First-principles data

- Sc4AgZn (No. 123): LDA electronic density of states near the Fermi level (within about 0.2 eV) 1.691 states/eV per atom
- Ir2CuZn5 (No. 139): SG4 (remark: doubtful: the average over energy may be far from the value at the Fermi level itself, and can even change the other way) electronic density of states near the Fermi level (within about 0.2 eV) 0.379 states/eV per atom
- W2TaMo3 (No. 10), on the lattice of Ti2TaMo3: HSE06 electronic density of states near the Fermi level (within about 0.2 eV) 0.313 states/eV per atom
- YLaPdCu (No. 216), on the lattice of YScPdCu: optB88-vdW electronic density of states near the Fermi level (within about 0.2 eV) 0.787 states/eV per atom, ⟨vF⟩ 4.093 10⁵ m/s
- LaCo4Al3 (R-3m), on the lattice of LaPt4Al3: r²SCAN electronic density of states near the Fermi level (within about 0.2 eV) 1.092 states/eV per atom
- Zr2Cu3In2 (No. 166), on the lattice of Zr2Ir3In2: HSE06 electronic density of states near the Fermi level (within about 0.2 eV) 0.537 states/eV per atom
- chalcopyrite CuTlTe2: r2SCAN+SOC electronic density of states near the Fermi level (within about 0.2 eV) 0.087 states/eV per atom
- VAl2W3 (No. 123): HSE06 electronic density of states near the Fermi level (within about 0.2 eV) 0.570 states/eV per atom
- NbCu5 (No. 65): HSE12s electronic density of states near the Fermi level (within about 0.2 eV) 0.281 states/eV per atom
- CsAu2F3 (Immm), on the lattice of CsAg2F3: r2SCAN+SOC electronic density of states near the Fermi level (within about 0.2 eV) 0.327 states/eV per atom
- Ba2LuWO6 (C2/m): r²SCAN electronic density of states near the Fermi level (within about 0.2 eV) 0.305 states/eV per atom
- Au5Cu (Pmmm): LDA electronic density of states near the Fermi level (within about 0.2 eV) 0.287 states/eV per atom
- CoB (No. 194): r2SCAN+SOC electronic density of states near the Fermi level (within about 0.2 eV) 0.184 states/eV per atom
- PbGe9 (No. 8): OFR2 electronic density of states near the Fermi level (within about 0.2 eV) 0.047 states/eV per atom
- ZnNi2Ga (P4/mmm): PBEsol electronic density of states near the Fermi level (within about 0.2 eV) 0.535 states/eV per atom, ⟨vF⟩ 4.754 10⁵ m/s, G_Hill 62.11 GPa, Hill Young's modulus EH 166.7 GPa, elastic constant C11 255.3 GPa, elastic constant C12 107.8 GPa
- Ta5Cu (No. 65): r²SCAN electronic density of states near the Fermi level (within about 0.2 eV) 0.641 states/eV per atom
- Zr2S3Te (P3m1), on the lattice of Pt2S3Te: r²SCAN electronic density of states near the Fermi level (within about 0.2 eV) 0.189 states/eV per atom
- Nb2GaC MAX phase (No. 194), +1.5% biaxial strain in the (0001) plane, other dimensions held: HISS electronic density of states near the Fermi level (within about 0.2 eV) 0.338 states/eV per atom, E_strain 9.013 meV/atom, direction-averaged in-plane stress σip (positive for tension) 6.144 GPa
- HfWZn4 (F-43m): PBEsol electronic density of states near the Fermi level (within about 0.2 eV) 0.447 states/eV per atom
- MnNiGa (No. 107): OFR2 electronic density of states near the Fermi level (within about 0.2 eV) 0.638 states/eV per atom, ⟨vF⟩ 3.208 10⁵ m/s, spin polarization ratio near the Fermi energy -27.42 %, maximum site-projected spin moment 2.774 μB
- delta-AuSn (P63/mmc), -1.2% biaxial strain in the (0001) plane: PBEsol+SOC electronic density of states near the Fermi level (within about 0.2 eV) 0.344 states/eV per atom, ⟨vF⟩ 11.01 10⁵ m/s
- HfPd5 (Cmmm): LDA electronic density of states near the Fermi level (within about 0.2 eV) 0.432 states/eV per atom
- NiRhAl2 (No. 123): HSE06 electronic density of states near the Fermi level (within about 0.2 eV) 0.355 states/eV per atom, ⟨vF⟩ 7.124 10⁵ m/s, elastic constant C11 330.8 GPa, elastic constant C12 85.88 GPa, elastic constant C13 149.0 GPa, elastic constant C33 301.8 GPa
- Ru2CuAl3 (Amm2): r2SCAN+D3(BJ)-ATM electronic density of states near the Fermi level (within about 0.2 eV) 0.391 states/eV per atom
- beta-MoB (No. 63), +1.6% biaxial strain in the (001) plane, other dimensions held: HLE17 electronic density of states near the Fermi level (within about 0.2 eV) 0.515 states/eV per atom, ⟨vF⟩ 5.079 10⁵ m/s
- TiMoGe2Si2 (Amm2): HSE06 electronic density of states near the Fermi level (within about 0.2 eV) 0.330 states/eV per atom
- AuCu5 (No. 189): r2SCAN+SOC electronic density of states near the Fermi level (within about 0.2 eV) 0.302 states/eV per atom
- Sr2Al3Ge (No. 25): HSE06 electronic density of states near the Fermi level (within about 0.2 eV) 0.262 states/eV per atom
- Ba3MgO (No. 221), -1% biaxial strain in the (001) plane: PBEsol electronic density of states near the Fermi level (within about 0.2 eV) 1.000 states/eV per atom, E_strain 0.557 meV/atom, direction-averaged in-plane stress σip (positive for tension) -0.303 GPa
- YCuAl (No. 189): PBEsol electronic density of states near the Fermi level (within about 0.2 eV) 0.508 states/eV per atom
- NbPd4 (No. 87): PBEsol electronic density of states near the Fermi level (within about 0.2 eV) 0.782 states/eV per atom, G_Hill 79.52 GPa, Hill Young's modulus EH 212.7 GPa, elastic constant C11 304.7 GPa, elastic constant C12 158.1 GPa, elastic constant C13 187.6 GPa
- SrMgCu2Hg2 (P-3m1): r2SCAN+SOC electronic density of states near the Fermi level (within about 0.2 eV) 0.398 states/eV per atom